First-principles data

Compound  Space group  Theory  Electronic density of states near the Fermi level (within about 0.4 eV) [states/eV per atom]
tetragonal In₄Sb₃Se  I4̄2m, #121  DFT-r2SCAN  0.288